First-principles data

Task: estimate the PBE+D3(BJ) result for WReS2Se2 (space group Pm) (+3% biaxial strain in the (001) plane).
Answer: longest distance from S to its first shell of neighbours 2.443 Å and strain normal to the (001) plane -1.758 %

Task: estimate the PBE+rVV10L result for copper (Cu).
Answer: bulk modulus 146 GPa
When it is measured, the bulk modulus is 133 GPa (298 K).

Q: What does SCAN give for BaAl2SnO6 (space group R3)?
A: The calculated smallest direct gap is 2.277 eV.

Q: What does SevenNet-0 (machine-learned potential) give for La₂GaAlO₆ (space group C2/m)?
A: The energy of formation is -3.02 eV/atom.

Task: estimate the LAK result for scandium niobate (ScNbO₄) (space group P-4m2).
Answer: volume 11.0 Å³/atom

Q: What does DFT (PBE) give for a 2D form of magnesium scandium selenide (MgSc₂Se₄)?
A: The ionization energy is 5.67 eV.

Task: estimate the DFT (PBE) result for a sheet of SbInSeTe2 (on the lattice of SbBiSeTe2) (remark: doubtful).
Answer: ionization energy 5.03 eV

Q: What does PBE+D3(BJ) give for MoVS₂Se₂ (space group P3m1) (-2.4% (0001) biaxial strain)?
A: The lattice constant a is 3.136 Å, the lattice constant c is 12.28 Å, the density is 5.858 g/cm³, the mean distance to the nearest neighbour is 2.397 Å, the shortest distance from Mo to its first shell of neighbours is 2.386 Å and the longest distance from Mo to its first shell of neighbours is 2.512 Å.

Q: What does DFT (PBE) give for MgZnSn₂O₆ (space group Pmc2₁)?
A: The volume is 11.4 Å³/atom.

Task: estimate the rigid-ion Morse (force field) result for scandium aluminate perovskite (under uniaxial strain of +3% in the [001] direction, other dimensions fixed).
Answer: energy relative to the unstrained cell 10.85 meV/atom and uniaxial stress, positive in tension 11.88 GPa

Task: estimate the MACE-MPA-0 (machine-learned potential) result for La₂NiMnS₆ (space group Fm-3m).
Answer: volume 19.9 Å³/atom

Task: estimate the DFT-LDA result for Bi₄PO₄Cl (space group C2/m).
Answer: volume 18.1 Å³/atom

Q: What does DFT (PBE) give for Dy₃Ni₆Ga₂ (space group Im-3m) (remark: 4f levels left out)?
A: The calculated gap between filled and empty bands at the mesh's k-points, which can be wider than the band gap (0 if under 0.1 eV) is 0.00 eV.

Task: estimate the WC result for t-hafnia (remark: doubtful: it includes the strain energy of another functional's geometry).
Answer: energy of formation -3.60 eV/atom
Measurements on HfO2 (phase not stated) find a formation enthalpy of -1118 kJ/mol (298 K).

Q: What does r2SCAN+D3(BJ) give for mercury(I) tellurite (Hg₂TeO₃) (space group Pma2)?
A: The hole mass (harmonic mean over directions) is 0.795 m_e.

Q: What does PBE+rVV10L give for Mn₂FePt (space group P4/mmm)?
A: The volume is 12.8 Å³/atom.